## c-boron nitride, B-site Mn (Mn_B), charge -1, spin 5/2, about Td symmetry
DD-PBE0 on HSE06 geometries results
net spin on all the B atoms: 0.26 electrons
net spin on all the Mn atoms: 4.18 electrons
net spin on all the N atoms: 0.56 electrons

## 3C-SiC [F-43m], B on Si's site next to B on Si's site, 3C polytype, charge -1, spin 1/2, about Cs symmetry
DD-PBE0 on HSE06 geometries results
net spin on all the B atoms: 0.05 electrons
net spin on all the C atoms: 0.88 electrons
net spin on all the Si atoms: 0.07 electrons